* beta-Ga2O3 [C2/m], Fe on Ga's site next to Li on Ga's site, in its lowest form at each charge: r²SCAN (remark: its two charges lie on unlike sites or axes; not checked against measurements) transition level ε(-/2-) measured from the VBM 1.56 eV, rate of change with pressure of E_T − E_V for the (-1/-2) level 33 meV/GPa, linear pressure coefficient of E_CBM − ε(-1/-2) 12 meV/GPa